First-principles data

## Mg3Hg2Se5 in I-4m2, holes
r²SCAN with spin–orbit coupling results
remark: The undoped crystal's own electrons and holes change the coefficient by 10 μV/K or more up to 10¹⁸ per cm³ at 900 K, and the second set's often at heavier doping and lower temperature too. Those values hang on the gap, and on giving electrons and holes the same relaxation time. r2SCAN usually makes a gap too narrow. HSE06 gives these bands a gap of 1.35 eV
highest power factor over relaxation time (300 K): 9.0 ×10¹⁰ W/(m K² s)
highest power factor over relaxation time (600 K): 21 ×10¹⁰ W/(m K² s)
highest power factor over relaxation time (900 K): 31 ×10¹⁰ W/(m K² s)